{"formula": "WReNb₂Se₈", "sg": "Cm", "xc": "r2SCAN+rVV10", "remark": "doubtful: it includes the strain energy of another functional's geometry", "mixing energy relative to NbReSe₄ and NbWSe₄ in the Pm structure [meV atom⁻¹]": -4.240}